Calculated properties

crystal & space group & case & functional & result \\
\hline
monoclinic Mg4ZnCdO6 (magnesium zinc cadmium oxide) & C2 & +1% uniaxial strain along [010] & PBEsol & theoretical min. direct gap 2.236 eV \\
tetragonal AgGaTe2 (silver gallium telluride) & I-42d & - & MS-PBEl & m_e* 0.05 m_e \\